First-principles data

N in place of one Si atom 3.4 Å below the Si/Ti-terminated TiSi(210) surface, axes b < c < a, N relaxes off the site
functional: rev-vdW-DF2
perpendicular height of nitrogen measured from the outermost atoms of the clean surface: -3.18 Å
off-site displacement of N: 0.82 Å
nearest-neighbor N–Ti distance: 1.92 Å
q_Bader(N): -1.57 e
maximal displacement magnitude among host atoms: 0.40 Å

single N-for-Ti substitution 1.3 Å under the Al-terminated (110) face of γ-phase TiAl, nitrogen sits off-site in the relaxed structure, indices in the four-atom cell basis
functional: rev-vdW-DF2
perpendicular height of nitrogen measured from the outermost atoms of the clean surface: -2.60 Å
off-site displacement of N: 1.88 Å
nearest-neighbor N–Ti distance: 1.96 Å
nearest-neighbor N–Al distance: 2.02 Å
q_Bader(N): -2.04 e
maximal displacement magnitude among host atoms: 0.60 Å